DFT results

SrBiMn₂O₆ (strontium bismuth manganese oxide) [I4mm, tetragonal], (001) face
functional: r2SCAN meta-GGA
surface energy: 0.80 J/m2

Ag₃Cd₂ intermetallic [C2/m, monoclinic], (112) face
functional: r2SCAN meta-GGA
surface energy: 0.81 J/m2

SrCu₂GeS₄ [P3₂21, trigonal], (011̄1) face
functional: r2SCAN meta-GGA
remark: may be polar
surface energy: 0.59 J/m2

UTiNb₂O₁₀ (uranium titanium niobium oxide) [Fddd, orthorhombic], (001) face
functional: r2SCAN meta-GGA
surface energy: 0.45 J/m2

Ho₃CuGeS₇ [P6₃, hexagonal], (202̄1) face
functional: r2SCAN meta-GGA
surface energy: 0.76 J/m2

Tl₃In₅Se₈ (thallium indium selenide) [P422, tetragonal], (310) face
functional: r²SCAN+rVV10
surface energy: 0.37 J/m2

PbLu2Se4 [Pnma], (101) surface
functional: r2SCAN meta-GGA
surface energy: 0.59 J/m2

MgAlBO4 [Pnma], (110) surface
functional: r2SCAN meta-GGA
surface energy: 1.56 J/m2

Sc3Zr2N4 [C2/m], (31-2) surface
functional: r2SCAN meta-GGA
surface energy: 1.41 J/m2

Sr2FeAl3O8 [P21], (011) surface
functional: r²SCAN+U
surface energy: 1.39 J/m2

ZnIrF6 [R-3], (01-15) surface
functional: r2SCAN meta-GGA
surface energy: 0.50 J/m2

Mg₂NiTa₂O₈ (magnesium nickel tantalum oxide) [C2/m, monoclinic], (311̄) face
functional: r2SCAN meta-GGA
surface energy: 0.89 J/m2

LuMoO₄ (lutetium molybdenum oxide) [P1̄, triclinic], (1̄11) face
functional: r2SCAN meta-GGA
surface energy: 0.73 J/m2

CaPtAl6 [P4/mmm], (100) surface
functional: r2SCAN meta-GGA
surface energy: 1.21 J/m2

Ta₂Be₃Zn intermetallic [R3̄m, rhombohedral], (011̄5) face
functional: r²SCAN+rVV10
surface energy: 2.88 J/m2

ZrFe₃ intermetallic [R3̄m, rhombohedral], (101̄7) face
functional: r2SCAN meta-GGA
surface energy: 2.39 J/m2